Compound; System; Method; Remark; Zn 2p3/2 CLS relative to the substrate component [eV]
hydroxylated wurtzite ZnO(0001) surface with 5.6 OH per nm² in bridge sites; "surface Zn atom (bonded to 3 O, and to N of the adsorbate; 1.4 Å below the adsorbate-free surface's top heavy atom; one of 2 alike) beside intact adsorbed N2H4, adsorbed at a surface density of 0.92 × 10¹⁴ per cm²"; HSE06 ΔSCF on r2SCAN+rVV10 geometries; "the slab has an unscreened polarization field; the slab's own field lowers the top's lines by roughly 0.2 eV against the substrate's; a bond of the surface opens"; 0.46